[HSE] α-quartz SiO2 [#154], P atom occupying an O lattice site (P_{O}), charge +1, spin 1, about C1 symmetry, nucleus: O with 2 Si at 1.62 to 1.63 Å, 2.87 Å from the atom with the most spin (remark: the ground state is unsure): oxygen-17 hyperfine interaction tensor eigenvalue closest to zero = -12.8 MHz, intermediate-magnitude principal value of the ¹⁷O hyperfine tensor = -12.9 MHz, ¹⁷O principal hyperfine coupling constant (largest in magnitude) = -24.9 MHz, core-polarization contribution to the ¹⁷O isotropic hyperfine coupling constant = 2.86 MHz
[HSE] monoclinic HfO2, Cr atom occupying a Hf lattice site (Cr_{Hf}), charge -2, spin 2, about C1 symmetry, nucleus: O with 2 Hf at 1.95 to 1.96 Å, 2.61 Å from the atom with the most spin: oxygen-17 hyperfine interaction tensor eigenvalue closest to zero = -3.96 MHz, intermediate-magnitude principal value of the ¹⁷O hyperfine tensor = -4.03 MHz, ¹⁷O principal hyperfine coupling constant (largest in magnitude) = -6.95 MHz, core-polarization contribution to the ¹⁷O isotropic hyperfine coupling constant = 0.42 MHz
[HSE] alpha-Al2O3, F–H defect pair (F_{O}–H_{i}), charge +1, spin 1/2, about C1 symmetry, nucleus: O with 4 Al at 1.86 to 2.00 Å and 1 H at 2.00 Å, 2.0 Å from the atom with the most spin (remark: this charge is never the stable one): oxygen-17 hyperfine interaction tensor eigenvalue closest to zero = -36.1 MHz, intermediate-magnitude principal value of the ¹⁷O hyperfine tensor = -36.2 MHz, ¹⁷O principal hyperfine coupling constant (largest in magnitude) = -72.7 MHz, core-polarization contribution to the ¹⁷O isotropic hyperfine coupling constant = 9.23 MHz